First-principles data

formula; case; functional; remark; result
CH₃NCCH₂ adsorbed on the Ru (10-11) facet; -; r2SCAN+rVV10//rev-vdW-DF2; the same calculation in rev-vdW-DF2 missed its lab check on binding energies; "ΔG of adsorption at 200 °C and a pressure of 10 Pa, harmonic adsorbate model -2.36 eV; ΔG of adsorption at 300 °C and a pressure of 10 Pa, harmonic adsorbate model -2.06 eV; ΔG of adsorption at 400 °C and a pressure of 10 Pa, harmonic adsorbate model -1.76 eV"
B + O system (two neutral atoms in free space); lowest-lying state found, central collision (b = 0), energy in the centre-of-mass frame; scalar-relativistic LDA; not checked against measurements; "distance of closest approach at 1 eV 0.863 Å; distance of closest approach at 3 eV 0.844 Å; distance of closest approach at 10 eV 0.790 Å; distance of closest approach at 30 eV 0.694 Å; distance of closest approach at 100 eV 0.535 Å; distance of closest approach at 300 eV 0.3477 Å"